DFT results

Y5Ni2Te (Fmmm), Br substituting for Te, 1 in 4
functional: DFT-PBEsol
substitution energy: 0.82 eV